| crystal | space group | theory | calculated DD-RSH-CAM direct–fundamental gap difference E_g,dir − E_g [eV] |
|---|---|---|---|
| BaS₂Se | P-42₁m, no. 113 | DD-RSH-CAM with spin-orbit coupling | 0.00 |